Calculated properties

tetragonal strontium titanate, O diffusion via vacancies, q = +2
functional: RPA+ on r2SCAN's orbitals
remark: not checked against measurements
migration barrier (one hop, over the shortest distance, 2.77 Å): 0.57 eV

B<sub>2</sub>Ru<sub>3</sub>Yb (0001) surface (space group #191), a half layer of YbB<sub>2</sub> termination above 3 Ru
functional: r²SCAN
surface energy: 2.68 J/m2

O<sub>4</sub>RuTi (100) surface (space group #65), O termination above TiRuO<sub>2</sub>
functional: r²SCAN
outer atoms move out from slab middle (O): 0.04 Å

B2 MnNi, isolated Bi solute atom
functional: r²SCAN
remark: it replaces Mn; with a chemical potential of -0.47 eV for the replaced atom
heat of solution from its element: 1.82 eV

orthorhombic silicon diselenide, B<sub>Si</sub>
functional: r2SCAN+rVV10 with HSE06 band edges
unpaired electrons (charge 0): 1
unpaired electrons (charge -1): 0.00

GdO<sub>9</sub>Ta<sub>3</sub> (001) surface (space group #12), Gd termination above 2 O, from the bulk band edges
functional: HSE06
ionization energy: 6.67 eV

aluminum arsenide (AlAs), Te<sub>As</sub>-O<sub>As</sub>
functional: r²SCAN
binding energy (positive if they attract) (O_As(+1) + Te_As(+1) → O_As–Te_As(+2)): -0.18 eV

LiNb<sub>0.25</sub>Ta<sub>0.75</sub>O<sub>3</sub> (space group #161), random mixed crystal
functional: r²SCAN
volume: 10.5 Å³/atom